Q: What does DFT (r2SCAN) give for Ca-Si divacancy in CaSi [Cmcm] (remark: not checked against measurements; uses lower magnetic states in which it wasn't relaxed)?
A: The migration volume along c is -4.8 Å³, the attempt frequency ν* along the c axis (Vineyard) is 62 THz and the unstable-mode frequency (magnitude) at the saddle point for diffusion along [001] is 5.1 THz.

Q: What does DFT (r2SCAN) give for the silicon self-interstitial in Ni2Si [Pnma] (remark: not checked against measurements; its lowest form is Si on Ni's site plus Ni interstitial)?
A: The migration volume along c is 1.1 Å³, the attempt frequency ν* along the c axis (Vineyard) is 42 THz and the unstable-mode frequency (magnitude) at the saddle point for diffusion along [001] is 2.0 THz.

Q: What does DFT (r2SCAN) give for a vacant tantalum site in TaSi2 [P6222] (remark: not checked against measurements; a lower path may exist)?
A: The pressure derivative of the migration enthalpy, ∂H_m/∂p, for jumps within the basal plane is 8.1 Å³, the harmonic TST attempt frequency (Vineyard) for basal-plane hops is 680 THz and the absolute value of the imaginary vibrational frequency at the transition state for diffusion within the basal plane is 3.0 THz.

Q: What does DFT (r2SCAN) give for a vacant silicon site in TiSi [Pnma] (remark: not checked against measurements; uses lower magnetic states in which it wasn't relaxed)?
A: The migration volume for diffusion along [100] is 7.8 Å³, the effective attempt frequency ν* from the Vineyard formula, a direction is 18 THz and the modulus of the transition state's imaginary vibrational frequency for the jump along the a axis is 4.6 THz.